InGaAl2Sb2As2 (space group Cm) by DFT (r2SCAN) → transverse speed of sound in a polycrystal 2.085 km/s, elastic Debye temperature 247.7 K
Ac$_3$LuO$_6$ (space group Cm) by DFT (r2SCAN) → transverse speed of sound in a polycrystal 2.005 km/s, elastic Debye temperature 257.5 K
Ca$_3$SSe$_2$ (space group Immm) by DFT (r2SCAN) → transverse speed of sound in a polycrystal 3.346 km/s, elastic Debye temperature 375.8 K
Cu$_2$InBSe$_4$ (space group I$\bar{4}$) by PET-OMAD-S (machine-learned potential) → transverse speed of sound in a polycrystal 2.266 km/s, elastic Debye temperature 277.6 K
YSc$_3$S$_4$ (space group Pm$\bar{3}$m) by PET-OMAD-S (machine-learned potential) → transverse speed of sound in a polycrystal 3.575 km/s, elastic Debye temperature 453.1 K
CdMg$_3$Te$_4$ (space group Pmm2) by hybrid DFT (HSE06) → transverse speed of sound in a polycrystal 1.804 km/s, elastic Debye temperature 185.8 K
Co4Nb3V (space group I4/mmm) by PET-OMat-S (machine-learned potential) → transverse speed of sound in a polycrystal 2.520 km/s, elastic Debye temperature 354.1 K
In$_4$NPSbAs (space group I$\bar{4}$) by PET-OMat-S (machine-learned potential) → transverse speed of sound in a polycrystal 2.249 km/s, elastic Debye temperature 252.0 K
InAl$_6$Sb$_7$ (space group R3m) by DFT (r2SCAN) → transverse speed of sound in a polycrystal 2.636 km/s, elastic Debye temperature 280.0 K
TiV3C4 (space group Pm-3m) by PET-OMAD-S (machine-learned potential) → transverse speed of sound in a polycrystal 5.509 km/s, elastic Debye temperature 874.5 K
Ba$_2$Sr$_4$ZrO$_8$ (space group I4/mmm) by rigid-ion Morse (force field) → transverse speed of sound in a polycrystal 2.676 km/s, elastic Debye temperature 332.5 K
GeSi$_9$ (space group I$\bar{4}$) by DFT (PBEsol) → transverse speed of sound in a polycrystal 4.781 km/s, elastic Debye temperature 577.8 K
K3Na3H4F2 (space group Cm) by SevenNet-0 (machine-learned potential) → transverse speed of sound in a polycrystal 2.541 km/s, elastic Debye temperature 319.3 K
Ba$_2$SiSe$_5$ (space group Cm) by DFT (PBEsol) → transverse speed of sound in a polycrystal 1.419 km/s, elastic Debye temperature 153.7 K
NbNiIrPt (space group Pmmm) by DFT (PBEsol) → transverse speed of sound in a polycrystal 2.954 km/s, elastic Debye temperature 406.3 K
InGa$_2$P$_2$As (space group I$\bar{4}$m2) by DFT (PBEsol) → transverse speed of sound in a polycrystal 2.943 km/s, elastic Debye temperature 344.4 K